Computed values

At the DFT-HSE06 level, Sc₆TeO₁₂ (R3̄) shows a N_v*K* (electrons, HSE06) of 0.9, a HSE06 conduction-band effective mass in the light-mass direction of 1.51 m_0, a maximum eigenvalue of the electron effective mass tensor at the HSE06 level of 5.43 m_0, a minimum vertical separation between the two lowest conduction bands near the CBM (HSE06) of 0.93 eV, an assured n-type complexity factor calculated with the HSE06 hybrid functional of 0.9 and an assured electron DOS mass m_de calculated with the HSE06 hybrid functional of 1.92 m_0. At the DFT-HSE06 level, Ca2SnO4 (Fd-3m) shows a N_v*K* (electrons, HSE06) of 1, a HSE06 conduction-band effective mass in the light-mass direction of 0.38 m_0, a maximum eigenvalue of the electron effective mass tensor at the HSE06 level of 0.38 m_0, a minimum vertical separation between the two lowest conduction bands near the CBM (HSE06) of 2.52 eV, an assured n-type complexity factor calculated with the HSE06 hybrid functional of 1 and an assured electron DOS mass m_de calculated with the HSE06 hybrid functional of 0.37 m_0. According to DFT-HSE06, MgSn(BO3)2 (R-3) has a N_v*K* (electrons, HSE06) of 1.1, a HSE06 conduction-band effective mass in the light-mass direction of 0.57 m_0, a maximum eigenvalue of the electron effective mass tensor at the HSE06 level of 1.37 m_0, a minimum vertical separation between the two lowest conduction bands near the CBM (HSE06) of 2.71 eV, an assured n-type complexity factor calculated with the HSE06 hybrid functional of 1.1 and an assured electron DOS mass m_de calculated with the HSE06 hybrid functional of 0.74 m_0. At the DFT-HSE06 level, monoclinic strontium aluminate shows a N_v*K* (electrons, HSE06) of 1, a HSE06 conduction-band effective mass in the light-mass direction of 0.43 m_0, a maximum eigenvalue of the electron effective mass tensor at the HSE06 level of 0.45 m_0, a minimum vertical separation between the two lowest conduction bands near the CBM (HSE06) of 2.03 eV, an assured n-type complexity factor calculated with the HSE06 hybrid functional of 1 and an assured electron DOS mass m_de calculated with the HSE06 hybrid functional of 0.43 m_0. According to DFT-HSE06, bismuth orthoborate (P2₁/c) has a N_v*K* (electrons, HSE06) of 2.4, a HSE06 conduction-band effective mass in the light-mass direction of 2.35 m_0, a maximum eigenvalue of the electron effective mass tensor at the HSE06 level of 5.06 m_0, a minimum vertical separation between the two lowest conduction bands near the CBM (HSE06) of 0.00 eV, an assured n-type complexity factor calculated with the HSE06 hybrid functional of 2.3 and an assured electron DOS mass m_de calculated with the HSE06 hybrid functional of 5.29 m_0. At the DFT-HSE06 level, Sr₃Ge₂B₆O₁₆ (P1̄) shows a N_v*K* (electrons, HSE06) of 1, a HSE06 conduction-band effective mass in the light-mass direction of 0.56 m_0, a maximum eigenvalue of the electron effective mass tensor at the HSE06 level of 0.67 m_0, a minimum vertical separation between the two lowest conduction bands near the CBM (HSE06) of 1.15 eV, an assured n-type complexity factor calculated with the HSE06 hybrid functional of 1 and an assured electron DOS mass m_de calculated with the HSE06 hybrid functional of 0.59 m_0. At the DFT-HSE06 level, Mg₂GaPN₄ (I4̄) shows a N_v*K* (electrons, HSE06) of 1.5, a HSE06 conduction-band effective mass in the light-mass direction of 0.47 m_0, a maximum eigenvalue of the electron effective mass tensor at the HSE06 level of 0.64 m_0, a minimum vertical separation between the two lowest conduction bands near the CBM (HSE06) of 0.05 eV, an assured n-type complexity factor calculated with the HSE06 hybrid functional of 1.5 and an assured electron DOS mass m_de calculated with the HSE06 hybrid functional of 0.68 m_0. At the DFT-HSE06 level, RhBO3 (R-3c) shows a N_v*K* (electrons, HSE06) of 3.5, a HSE06 conduction-band effective mass in the light-mass direction of 1.50 m_0, a maximum eigenvalue of the electron effective mass tensor at the HSE06 level of 1.80 m_0, a minimum vertical separation between the two lowest conduction bands near the CBM (HSE06) of 0.65 eV, an assured n-type complexity factor calculated with the HSE06 hybrid functional of 3.5 and an assured electron DOS mass m_de calculated with the HSE06 hybrid functional of 3.65 m_0. At the DFT-HSE06 level, ordered Hg₀.₂₅Cd₀.₇₅O (Pmn2₁) shows a N_v*K* (electrons, HSE06) of 0.9, a HSE06 conduction-band effective mass in the light-mass direction of 0.12 m_0, a maximum eigenvalue of the electron effective mass tensor at the HSE06 level of 0.16 m_0, an assured n-type complexity factor calculated with the HSE06 hybrid functional of 0.9, an assured electron DOS mass m_de calculated with the HSE06 hybrid functional of 0.12 m_0 and a minimum vertical separation between the two lowest conduction bands near the CBM (HSE06, up to 5 eV) of 3.46 eV. According to DFT-HSE06, Cu₂CdSiO₄ (I4̄) has a N_v*K* (electrons, HSE06) of 1, a HSE06 conduction-band effective mass in the light-mass direction of 0.41 m_0, a maximum eigenvalue of the electron effective mass tensor at the HSE06 level of 0.53 m_0, an assured n-type complexity factor calculated with the HSE06 hybrid functional of 1, an assured electron DOS mass m_de calculated with the HSE06 hybrid functional of 0.44 m_0 and a minimum vertical separation between the two lowest conduction bands near the CBM (HSE06, up to 5 eV) of 3.86 eV. At the DFT-HSE06 level, olivine cadmium orthogermanate shows a N_v*K* (electrons, HSE06) of 1, a HSE06 conduction-band effective mass in the light-mass direction of 0.27 m_0, a maximum eigenvalue of the electron effective mass tensor at the HSE06 level of 0.30 m_0, a minimum vertical separation between the two lowest conduction bands near the CBM (HSE06) of 1.8 eV, an assured n-type complexity factor calculated with the HSE06 hybrid functional of 1 and an assured electron DOS mass m_de calculated with the HSE06 hybrid functional of 0.28 m_0. At the DFT-HSE06 level, CaBiO₃ (P2₁/c) shows a N_v*K* (electrons, HSE06) of 1, a HSE06 conduction-band effective mass in the light-mass direction of 0.46 m_0, a maximum eigenvalue of the electron effective mass tensor at the HSE06 level of 0.99 m_0, a minimum vertical separation between the two lowest conduction bands near the CBM (HSE06) of 0.14 eV, an assured n-type complexity factor calculated with the HSE06 hybrid functional of 1 and an assured electron DOS mass m_de calculated with the HSE06 hybrid functional of 0.59 m_0.